Simulation summary

Compound & Space group & System & Method & Remark & Result \\
\hline
hydroxylated monoclinic HfO2(-111), with 2.3 terminal OH, 2.3 bridging OH and 2.3 H2O per nm² & - & reaction O-H* + InMe3 → O-InMe2* + CH4 (first ligand exchange), 1.31 nm² cell & transition-state theory on r²SCAN+rVV10 & this method missed its lab check on barriers & log10 of the rate of crossing the barrier in s⁻¹ (from the gas at 1 Torr, per free site, 400 °C) 3.9 \\
3C-silicon carbide & - & pair made of Si-site B and Si-site B, 3C polytype, charge -1, Cs symmetry, local vibrational mode: the 3rd highest of 4, mostly of atoms other than the defect's B and B, in a phonon gap & HSE06 at r²SCAN's lattice & its lab check passed, but had no case like this & harmonic wavenumber 711 cm-1 \\
reaction Ti(N(CH3)2)4* → Ti(CH3NCH2)(N(CH3)2)3* + H* on Si/Ti-terminated Ti5Si3(0001) & - & - & rev-vdW-DF2 & the program warned about an electronic state & C-H distance in the transition state (breaking bond) 1.44 Å; magnitude of the transition state's imaginary frequency (rigid slab) 762 cm-1; net Bader charge on the adsorbate in the transition state -0.78 e; zero-point correction to the forward barrier -0.20 eV \\
mono-H-terminated Ge(111), one H per top-layer Ge & - & etch step (*Ge)GeCl3 + Cl(g) → *Ge• + GeCl4(g) (Cl• breaking the last Ge-Ge back bond; once the site has reacted with 2 HCl), simulation cell with a 1.25 nm² cross-section parallel to the surface & HSE06-D3(BJ)//r²SCAN+rVV10 & not checked against measurements; its electronic state is in doubt & desorption energy of the gaseous product 0.53 eV \\
α-quartz SiO2 & P3221 & Hf on Si's site next to Mg on Si's site, charge -1, spin 1/2, about C1 symmetry, nucleus: Si with 4 O at 1.61 to 1.62 Å, 3.14 Å from the atom with the most spin & r²SCAN on HSE06 geometries & HSE06, which gave the structure, may spread the hole too far; the isotropic part lacks core polarization & isotropic ²⁹Si hyperfine coupling a 0.29 MHz; axial ²⁹Si hyperfine coupling b (A∥ = a + 2b) -0.41 MHz \\
amorphous oxide of In and Zn in the atomic ratio 1:2 & - & O atom (neighbours Zn at 1.89 Å (which has 3 O), Zn at 2.07 Å (4 O), In at 2.29 Å (6 O), In at 2.32 Å (5 O); 2.3 Å from the defect) at an O vacancy (charge 0; the missing O was bonded to 5 Zn; nearest metals Zn at 1.7 Å, Zn at 1.8 Å, Zn at 2.0 Å, Zn at 2.1 Å and Zn at 2.5 Å) & r²SCAN ΔSCF & not checked against measurements; a learned potential made the glass; it may ionize in a larger cell & core-level O 1s binding-energy shift (relative to its element's mean in the defect-free film) 0.05 eV \\
bare (10-10) surface of AlN & - & ordered monolayer of the sulfonic acid C4H10O3S (R-SO3H → RSO3* + H*, R = butyl, H* on a surface anion), molecules packed at 4.32 per nm², 2 to a cell & BEEF-vdW on rev-vdW-DF2 geometries & not checked against measurements & reaction energy per molecule (from the uncoated surface and the gas, negative if favourable) -4.31 eV \\
α-alumina & #167 & Al-site Ni, charge 0, spin 1/2, about C1 symmetry, nucleus: O with 3 Al at 1.88 to 2.00 Å and 1 Ni at 1.89 Å, 1.89 Å from the atom with the most spin & hybrid DFT (HSE06) & - & principal ¹⁷O hyperfine value (smallest in size) -4.39 MHz; principal ¹⁷O hyperfine value (middle in size) -4.72 MHz; principal ¹⁷O hyperfine value (largest in size) 11.7 MHz; core-polarization part of the isotropic ¹⁷O hyperfine coupling -5.78 MHz \\
β-Si3N4(0001) with 6.0 NH2 and 6.0 NH per nm² & - & band of the bend of NH bonded to two Si (one mode per cell) at the reacting site after the step N-HfCl(NH2)2* + NH3 → N-Hf(NH2)3* + HCl (earlier: HfCl4 binds at N-H and loses Cl as HCl, then NH3 replaces the grafted group's Cl with NH2, releasing HCl (twice)), 1.5 nm² cell & DFT (PBEsol) & such values missed their lab check in r2SCAN+rVV10; the product may have lower forms & harmonic wavenumber 1208 cm-1 \\
monoclinic ZrO2 & P21/c & Sc on Zr's site next to interstitial H, charge -1, spin 1/2, about C1 symmetry, nucleus: Sc with 7 O at 2.09 to 2.23 Å and 1 H at 2.27 Å, part of the defect, 4.18 Å from the atom with the most spin & DD-PBE0 on HSE06 geometries & this charge is never the stable one & net spin on the atom (in its Voronoi cell) 0.006 electrons \\
cubic boron arsenide & - & B-site Sr, chemical potentials referenced to the elemental phases & r²SCAN with HSE06 band edges & not converged with the cell's size; not checked against measurements & formation energy with Fermi level in mid gap 5.89 eV; most stable charge with Fermi level in mid gap 0.00 e \\
magnesium oxide & - & pair made of Mg-site Ti and Mg-site Ga, charge 0, spin 1/2, about C2v symmetry, nucleus: O with 1 Ga at 2.08 Å and 5 Mg at 2.12 to 2.15 Å, 4.35 Å from the atom with the most spin, mean of 2 alike & hybrid DFT (HSE06) & this charge is never the stable one & net p spin on the atom (in its PAW sphere) -0.009 electrons \\
H/Si(110) (H-capped everywhere but the reacting site) & - & band of the bend of SiH bonded to Ge and two Si (2 modes per cell) beside the reacting site before the step BH3(g) → BH2* + H* (at two bonded surface atoms (bare Ge and bare Ge)), cell covering 1.3 square nanometres & r²SCAN+rVV10 & - & harmonic wavenumber (intensity-weighted mean) 620 cm-1; harmonic wavenumber with D in place of H 459 cm-1 \\
gas-phase ion-pair formation e⁻ + Mo(vtms)(CO)4 → Mo(vtms)(CO)3⁻ (rearranged) + CO⁺ + e⁻ & - & vtms: vinyltrimethylsilane & ωB97M-V//ωB97X-D3(BJ) & not checked against measurements; a structure keeps a stray imaginary mode & thermochemical threshold energy at 0 K 14.12 eV \\
polar Pca2_1 Hf0.5Zr0.5O2(001) slab between the (110) faces of two molybdenum electrodes shorted together & - & film: ordered alloy of 8 cation planes, biaxial strain: -1%, electrodes: bcc Mo strained to the film, interfaces: abrupt, single domain, P reference: cubic fluorite & PBEsol on r²SCAN+rVV10 geometries & the same calculation in r2SCAN+rVV10 missed its lab check; includes any change in the interface's bonding & change in the electron barrier on polarization switching (pointing away from the electrode minus toward it) -0.17 eV \\
a-CaMgSi2O6 & - & one N2 molecule, guest in the most stable position of one cell, its centre 2.71 Å from the nearest atom of the empty glass, nearest guest–host pair N–Mg at 2.64 Å & rev-vdW-DF2 on r²SCAN+rVV10 geometries & not checked against measurements; a learned potential made the glass & solution energy (from the free gas, negative if bound) -0.27 eV \\